Ca2AgAu3Ge2S8 [P2] by PET-OMAD-S (machine-learned potential) (remark: doubtful: the cell and its end members may not have kept one structure) -> enthalpy of mixing ΔH_mix from the I222 end members CaAg₂GeS₄ and CaAu₂GeS₄ 5.901 meV/atom